{"compound": "hexagonal Zr4SiC2S", "space_group": "#187", "method": "PBEsol", "volume per atom [A^3/atom]": 15.4}
{"compound": "monoclinic Pd10ZnHg", "space_group": "#12", "method": "PBEsol", "volume per atom [A^3/atom]": 14.8}